Computed values

With HSE06-D3(BJ)//r2SCAN+rVV10, we obtain for the reaction O-H* + Hf(NMe2)4 → O-Hf(NMe2)3* + HNMe2 (Hf(NMe2)4 = tetrakis(dimethylamido)hafnium) at a full inhibitor layer of butanoic acid (bound by nPrCOOH + OH* → C4H7O2* + H2O; 5.0 per nm²) on amorphous HfO₂ with 6.7 OH per 100 Å² of surface (cell footprint 1.19 nm²) (remark: not checked against measurements; from a constrained structure, not a true saddle; one patch of a glass that a learned potential made) a transition-state energy relative to the separated reactants of 5.47 eV, an activation barrier relative to the adsorbed state of 6.19 eV and a ΔE_TS = E_TS(with inhibitor) − E_TS(without inhibitor), best site on each surface of 7.52 eV.